First-principles data

Task: estimate the r²SCAN+rVV10 result for V_Pd^× in PdSe6Ta2 (C2/m, monoclinic) (45-atom cell).
Answer: average outward movement of the atoms coordinating the defect site 0.005 Å and max. displacement of host atoms 0.135 Å

Task: estimate the HSE06 hybrid DFT result for the (11-20) face of CdS2Te3Zn4 (R3m, rhombohedral) (4.2 Å film).
Answer: valence band maximum below the vacuum level 6.22 eV

Task: estimate the GGA-PBEsol result for MgTe2Zn (Pmn21, orthorhombic).
Answer: density 4.681 g/cm^3, average nearest-neighbor distance 2.667 Å, a 4.401 Å, lattice constant b 8.893 Å, c 6.251 Å and mean bond length at the Mg site for 4-fold coordination 2.777 Å

Q: What does r2SCAN meta-GGA give for the (11-20) face of C2In2TaTi3 (P3m1, trigonal) (4.7 Å film)?
A: The electron work function is 3.86 eV.

Q: What does HSE06 hybrid DFT give for Pt3Zn2 (P4/mmm, tetragonal)?
A: The calculated electronic band gap is 0.00 eV.

Task: estimate the GGA-PBEsol result for CoCu5Al (R3m) (remark: without LO-TO splitting).
Answer: maximum zone-center phonon frequency (no LO-TO splitting) 314 cm⁻¹

Task: estimate the GGA-PBEsol result for BiGa3 (P4mm, tetragonal).
Answer: a 4.016 Å and c 5.421 Å

Q: What does HSE06 hybrid DFT give for Ca4La2As3O2 (I4/mmm)?
A: The average DOS within approximately ±0.4 eV of the Fermi level is 0.204 states/eV per atom.

Q: What does r2SCAN meta-GGA give for As3BiO4Se3 (Amm2, orthorhombic)?
A: The cell volume per atom is 17.3 A^3/atom.

Task: estimate the PET-OMat-S (machine-learned potential) result for Ag5Al4 (I4/mmm, tetragonal).
Answer: cell volume per atom 16.9 A^3/atom

Q: What does DFT-LDA give for the (100) face of As2BaIr2 (I4/mmm, tetragonal) (4.0 Å film)?
A: The average DOS within approximately ±0.2 eV of the Fermi level is 0.915 states/eV per atom.

Task: estimate the GGA-PBEsol result for Cl6InNiRb (P312, trigonal).
Answer: B0 20 GPa

Task: estimate the GGA-PBEsol result for AgNdSn (P63mc, hexagonal).
Answer: cell volume per atom 24.5 A^3/atom

Q: What does r2SCAN meta-GGA give for CrMg2N4Sr (Pmn21, orthorhombic)?
A: The calculated largest gap near EF is 1.867 eV and the calculated E_gap (HOMO-LUMO) is 1.867 eV.

Q: What does r2SCAN meta-GGA give for the (101) face of MoW2 (I4/mmm, tetragonal) (11.9 Å film)?
A: The electron work function is 4.07 eV.

Task: estimate the BEEF-vdW result for a (10-10) slab of Ni3V (about 8 Å thick, with Co for the outermost Ni) (remark: doubtful).
Answer: calculated electronic band gap 0.00 eV

Q: What does r2SCAN meta-GGA give for the (11-20) face of Co2Fe3Ni2 (R3m, rhombohedral) (3.7 Å film)?
A: The magnetic moment per atom is 2.07 μB per atom.

In the lab, bulk GaSb (zinc-blende, F-43m) shows a band gap of 0.68 eV (direct).
Task: estimate the HSE06 hybrid DFT result for the (001) face of GaSb (P42/mnm, tetragonal) (8.7 Å film).
Answer: calculated Eg^dir 1.283 eV

Q: What does SevenNet-l3i5+D3(BJ) (machine-learned potential) give for BaPb3O4 (Pm)?
A: The highest zone-center phonon frequency of the computed cell is 404.3 cm⁻¹.

Task: estimate the GGA-PBEsol result for In_Hg in Cu2GeHgSe2Te2 (C2, monoclinic) (1 in 4).
Answer: ΔE_sub -0.07 eV

Q: What does MACE-MPA-0 (machine-learned potential) give for AsBaMn2P (I4mm, tetragonal)?
A: The elastic tensor component C44 is 51.85 GPa, the Hill-averaged Poisson ratio is 0.261, the vL (polycrystal) is 4.837 km/s, the polycrystalline shear wave velocity is 2.752 km/s and the θD from the mean sound velocity is 338.4 K.

Task: estimate the HSE06 hybrid DFT result for the (100) face of AuLa3Rh (Cmcm, orthorhombic) (8.2 Å film).
Answer: calculated electronic band gap 0.00 eV

Task: estimate the GGA-PBEsol result for Hg_Se^× in Cd3HgS3Se (Amm2, orthorhombic) (32-atom cell) (remark: doubtful).
Answer: net magnetic moment of the simulation cell (spin only) 0.343 μ_B and largest local magnetic moment (spin contribution) 0.035 μ_B

Q: What does HSE06 hybrid DFT give for the (001) face of Mg3N3W (Cmcm, orthorhombic) (11.1 Å film)?
A: The average DOS within approximately ±0.2 eV of the Fermi level is 0.149 states/eV per atom.